Ti2PdBi (P-3m1, No. 164) was studied in r2SCAN+rVV10, where its mean Bader basin volume (Ti) equals 13.1 Å³, its mean Bader basin volume (Pd) equals 23.0 Å³ and its mean Bader basin volume (Bi) equals 34.4 Å³.
Within DFT-r2SCAN, CaMg2Ge (P4/nmm, No. 129) is found to have a plasma frequency of 3.27 eV, a rms Fermi velocity of 8.52 ×10⁵ m/s, a resistivity times mean free path of 39.9 ×10⁻¹⁶ Ω m², a lowest plasma frequency of 0.95 eV, a highest plasma frequency of 3.95 eV and a resistivity times mean free path along best axis of 27.4 ×10⁻¹⁶ Ω m².